With PBEsol, we obtain for VSi2C3 (Cm) an average volume per atom of 10.8 Å³/atom.
With LDA, we obtain for a nanosheet of ordered PbS0.5Se0.5 (-1.6% biaxial strain in its plane) (remark: doubtful) an electron effective mass m* of 0.12 m0.
Calculations on In2SbAsS6Se2 (P1) with r2SCAN yield an E_f of -0.33 eV/atom.
Calculations on LiLuNiSi (F-43m) with TASK yield a calculated min. direct gap of 1.199 eV.